According to HSE06, the (10-1) surface of Rb4CuSi2O7 in P-1 (ending in Rb over Rb and 2 O, from the bulk band edges) has an IP of 4.28 eV.
At the r²SCAN level, the (102) surface of ZnTiN2 in I-42d (ending in ZnTiN2 over ZnTiN2, from the bulk band edges) shows an IP of 4.78 eV.
According to r²SCAN, the (110) surface of ThRu4P12 in Im-3 (ending in half a plane of P over P, from the bulk band edges) has an IP of 4.89 eV.
According to HSE06, monoclinic Y<sub>3</sub>LaO<sub>6</sub>(20-1) in C2 (outermost layer LaO<sub>2</sub>, subsurface Y<sub>2</sub>O, from the bulk band edges) has an IP of 5.56 eV.
According to HSE06, rhombohedral CH<sub>3</sub>O<sub>3</sub>PPb(11-20) in R-3 (outermost layer H, subsurface a half-occupied layer of H and C, from the bulk band edges) has an IP of 6.85 eV.
At the r²SCAN level, tetragonal NiAg<sub>2</sub>Ba<sub>2</sub>O<sub>2</sub>Se<sub>2</sub>(001) in I4/mmm (outermost layer a half-occupied layer of Se, subsurface 2 Ag, from the bulk band edges) shows an IP of 5.92 eV.
At the HSE06 level, pyrite-type ruthenium disulfide(100) (outermost layer S, subsurface Ru, from the bulk band edges) shows an IP of 5.94 eV.
At the HSE06 level, monoclinic CrSc<sub>2</sub>F<sub>8</sub>(111) in C2/m (outermost layer F, subsurface F and F, from the bulk band edges) shows an IP of 6.00 eV.
At the HSE06 level, trigonal GaBiTeO<sub>6</sub>(11-20) in P312 (outermost layer 2 O, subsurface O, from the bulk band edges) shows an IP of 7.57 eV.
At the HSE06 level, tetragonal SnGa<sub>2</sub>CdAs<sub>4</sub>(001) in I-42m (outermost layer a half-occupied layer of Ga, subsurface 2 As, from the bulk band edges) shows an IP of 4.96 eV.
At the HSE06 level, a (001)-oriented surface of ferruccite (sodium tetrafluoroborate) (outermost layer F, subsurface NaBF<sub>2</sub>, from the bulk band edges) shows an IP of 11.09 eV.
According to r²SCAN, a (001)-oriented surface of usovite (Al<sub>2</sub>MgCaBa<sub>2</sub>F<sub>14</sub>) (outermost layer a half-occupied layer of Ca, subsurface F, from the bulk band edges) has an IP of 8.12 eV.